tetragonal Pt5ZrAs [P4/mmm, no. 123] by DFT (r2SCAN) => field gradient Vzz (Zr) -0.64 ×10²¹ V/m², field gradient's asymmetry (Zr) 0.00, quadrupole coupling size (Zr) 2.74 MHz, highest NQR line (Zr) 0.822 MHz, field gradient Vzz (As) 4.19 ×10²¹ V/m², field gradient's asymmetry (As) 0.00